DFT results

PBEsol+D3(BJ) run on β-trigermanium tetranitride (P63/m, #176), (0001) facet, 4.7 Å thick film finished: electron affinity χ = 5.62 eV
DFT-PBEsol run on inverse spinel dicadmium stannate (Imma, #74), fluorine dopant on an oxygen site (FO) (next to 3 Cd and 1 Sn), sublattice concentration 1/16 (remark: doubtful: it includes the strain energy of another functional's geometry) finished: energy of substitution = -0.79 eV
LAK run on MgCd3S4 (P21/m, #11), tellurium dopant on a sulfur site (TeS) (next to 6 Cd), sublattice concentration 1/16 (remark: doubtful: it includes the strain energy of another functional's geometry) finished: energy of substitution = 1.64 eV
PBE0@PBE run on Mg2H2O3 (P-3m1, #164), nanosheet, 3 ML finished: electron affinity χ = 0.53 eV
optB88-vdW run on titanium monosilicide (TiSi), film with its surfaces parallel to the (010) planes, thickness ≈ 13 Å finished: work function = 3.84 eV
PET-OMat-S (machine-learned potential) run on B32 LiZn, (111) facet, 7.1 Å thick film finished: surface energy σ = 0.67 J/m2
DFT (LDA) run on AlBNP (R3m, #160), neutral nitrogen vacancy (VN), 28 atoms per supercell, pure elements as reference (remark: doubtful: it includes the strain energy of another functional's geometry) finished: formation energy = 5.35 eV
SevenNet-l3i5 (machine-learned potential) run on MgZnF4 (Cmmm) (remark: without LO-TO splitting) finished: highest-frequency Γ mode without LO–TO splitting = 489 cm-1